near-interface In_Hf in an a-HfO₂/a-InGaZn₄O₇ stack (1.1 Å into the amorphous HfO2 from interface 2, at a site bonded to 6 O) was studied in TASK (remark: one site in one model; a metastable level in HSE06; not converged with the cell's size; the same calculation in HSE06 missed its lab check), where its defect level (0/-1) above EV of a-InGaZn₄O₇ equals 0.44 eV.

Within TASK, interstitial O near the interface of amorphous Al2O3 on amorphous InGaZn4O7 (6.7 Å into the amorphous InGaZn4O7 from interface 1, bonded to 2 O at charge +2, bonded to 1 Ga + 1 In + 2 Zn at charge -2) (remark: one site in one model; a metastable level in HSE06; the glass itself may hold the carrier; the same calculation in HSE06 missed its lab check) is found to have a defect level (+1/0) above EV of a-InGaZn₄O₇ of 0.11 eV, a defect level (0/-1) above EV of a-InGaZn₄O₇ of 0.55 eV and a defect level (-1/-2) above EV of a-InGaZn₄O₇ of 0.39 eV.